Ag₃ClF₅ [C2/m, No. 12] by HSE06 -> largest magnitude of the magnetisation integrated over one Ag-centred atomic sphere 0.57 μB, largest magnitude of the magnetisation integrated over one F-centred atomic sphere 0.15 μB
Ca₂MgFeC₄O₁₂ [P1̄, No. 2] by HSE06 -> largest magnitude of the magnetisation integrated over one Fe-centred atomic sphere 3.51 μB